Computed values

rhombohedral vanadium aluminum carbide (V₂AlC) in R3m
functional: vdW-DF3-opt2
density of states within about 0.2 eV of the Fermi energy: 0.542 states/eV per atom
Fermi-surface average of vF: 3.192 10⁵ m/s

BaRhNiGa2 in I-4m2
functional: DFT (PBEsol)
density of states within about 0.2 eV of the Fermi energy: 0.393 states/eV per atom
VRH shear modulus G: 30.13 GPa
polycrystalline Young's modulus (Hill): 77.42 GPa
elastic tensor component C11: 102.2 GPa
elastic tensor component C12: 61.54 GPa
elastic tensor component C13: 45.91 GPa